First-principles data

Crystal, Symmetry, Case, Functional, Remark, ΔE_f [eV]
ordered In0.25Ga0.25Al0.5N, "I-42m, tetragonal", "neutral Ga-on-Al antisite defect (GaAl), 32-atom supercell, elemental reference states", PET-OMat-S (machine-learned potential), -, 1.84
TiIrGe, "Pnma, orthorhombic", "neutral Ti vacancy (VTi), 24-atom supercell, elemental reference states", HSE06, doubtful: it includes the strain energy of another functional's geometry, 2.46
GaAl7N7As, "Pm, monoclinic", "neutral Al vacancy (VAl) (site 1 of 7), 32-atom supercell, elemental reference states", HSE06, doubtful: it includes the strain energy of another functional's geometry, 7.29
RbBeF3, "P2_12_12_1, orthorhombic", "neutral H in an interstitial position (H_i), 40-atom supercell, elemental reference states", r²SCAN, -, 2.38
CsMnBiCl6, "P312, trigonal", "neutral interstitial Cl (Cl_i), 27-atom supercell, elemental reference states", rSCAN, doubtful: it includes the strain energy of another functional's geometry, -0.01
Sr2InSbO6, P21/c, "neutral In-on-Sb antisite, 40-atom cell, from the pure elements", MACE-MPA-0 (machine-learned potential), -, 3.32
Sc8P3Te3S, "R-3m, rhombohedral", "neutral P vacancy (VP), 30-atom supercell, elemental reference states", r²SCAN, -, 4.37
NbMoN, "P4/nmm, tetragonal", "neutral Nb vacancy (VNb), 24-atom supercell, elemental reference states", PET-MAD-S 1.6 (machine-learned potential), -, 3.25
ordered Hf0.5Ti0.5W7, "Cmmm, orthorhombic", "neutral W vacancy (VW) (site 5 of 6), 32-atom supercell, elemental reference states", SevenNet-0 (machine-learned potential), -, 3.34
CaPdZn11, P-1, "neutral Zn vacancy (site 6 of 7), 26-atom cell, from the pure elements", PBEsol, -, 0.95
ordered Sn0.4Ge0.2Si0.4, "P1, triclinic", "neutral Ge vacancy (VGe) (next to 1 Si and 3 Sn), 30-atom supercell, elemental reference states", PET-MAD-S 1.6 (machine-learned potential), -, 2.17
ZrPdSb, Pnma, "neutral Pd-on-Zr antisite, 24-atom cell, from the pure elements", PET-MAD-S 1.6 (machine-learned potential), -, 1.45
VPd5Au2, "I4/mmm, tetragonal", "neutral Pd-on-vanadium antisite defect (Pd_V), 32-atom supercell, elemental reference states", PET-OMat-S (machine-learned potential), -, 0.89
KInO2, "R-3m, rhombohedral", "neutral Li in an interstitial position (Li_i), 28-atom supercell, elemental reference states", HSE06, doubtful: it includes the strain energy of another functional's geometry, 1.69
In3Al3PSb5, "P3m1, trigonal", "neutral P-on-Sb antisite defect (PSb) (site 2 of 5), 36-atom supercell, elemental reference states", HSE06, doubtful: it includes the strain energy of another functional's geometry, -0.13
MoSn2, "I4/mcm, tetragonal", "neutral Mo vacancy (VMo), 24-atom cell, Mo-rich growth conditions", SevenNet-0 (machine-learned potential), -, 0.41
Hf5Ta2C7, "P-1, triclinic", "neutral C vacancy (VC) (next to 3 Hf and 3 Ta), 28-atom supercell, elemental reference states", r2SCAN+D3(BJ)-ATM, doubtful: it includes the strain energy of another functional's geometry, 1.55
ordered In0.875Ga0.125Te0.25Se0.75, "Pm, monoclinic", "neutral In vacancy (VIn) (site 2 of 7), 32-atom supercell, elemental reference states", r2SCAN+D3(BJ), -, 2.50
YRu2Ga2B, "P4/mmm, tetragonal", "neutral Ga vacancy (VGa), 24-atom supercell, elemental reference states", r²SCAN, -, 2.52
Hf4ZrSSe9, P3m1, "neutral Zr-on-Hf antisite (site 4 of 4), 45-atom cell, from the pure elements", rVV10, -, -0.11
Y3Pd4Ga4, "C2/m, monoclinic", "neutral Ga-on-Pd antisite defect (GaPd) (9-fold site), 33-atom supercell, elemental reference states", r²SCAN, -, 0.40
V2IrC, "P6_3/mmc, hexagonal", "neutral vanadium-on-Ir antisite defect, 32-atom supercell, elemental reference states", PBEsol, -, 0.67
MgZrPdZn, F-43m, "neutral Mg vacancy, 32-atom cell, from the pure elements", PBEsol, -, 2.55
Mg4Ga2N, "I4_1/amd, tetragonal", "neutral interstitial N (N_i), 28-atom supercell, elemental reference states", HSE06, doubtful: it includes the strain energy of another functional's geometry, -0.08
LuPd2Si2, "I4/mmm, tetragonal", "neutral Si vacancy (VSi), 25-atom supercell, elemental reference states", optB88-vdW, doubtful: it includes the strain energy of another functional's geometry, 1.57
SrZn3Ga2, "P6/mmm, hexagonal", "neutral Zn-on-Ga antisite defect (ZnGa), 36-atom supercell, elemental reference states", optPBE-vdW, doubtful: it includes the strain energy of another functional's geometry, -0.14
Sr2NiCuAs2, P-6m2, "neutral C interstitial, 24-atom cell, from the pure elements", SG4, doubtful: it includes the strain energy of another functional's geometry, 2.62
Ga2Te3, "Cm, monoclinic", "neutral Te vacancy (VTe) (2-fold site), 35-atom cell, Te-rich growth conditions", MACE-MPA-0 (machine-learned potential), -, 1.22
Nb2V3Al, R-3m, "neutral Nb-on-Al antisite, 24-atom cell, from the pure elements", HSE06, doubtful: it includes the strain energy of another functional's geometry, 0.99
TaW4N5, "P-6m2, hexagonal", "neutral W vacancy (VW) (site 1 of 2), 40-atom supercell, elemental reference states", r²SCAN, -, -2.10
In5Ga2Te5Se2, "P1, triclinic", "neutral Se vacancy (VSe) (next to 6 In), 42-atom supercell, elemental reference states", HSE06, doubtful: it includes the strain energy of another functional's geometry, 1.33
Mg5HfAg4, "P4/mmm, tetragonal", "neutral Hf vacancy (VHf), 40-atom supercell, elemental reference states", BEEF-vdW, doubtful: it includes the strain energy of another functional's geometry, 1.81